DFT results

PBEsol run on cubic CoMgRuSi (No. 216), in the unit cell of MgRuRhSi finished: average DOS within approximately ±0.2 eV of the Fermi level = 0.655 states/eV per atom, average v_F = 3.985 10⁵ m/s, largest on-site spin moment = 0.000 μB, intraband plasma frequency ω_p (isotropic average) = 5.248 eV, mean ρ_0 × λ over crystal directions = 10.43 10⁻¹⁶ Ω m²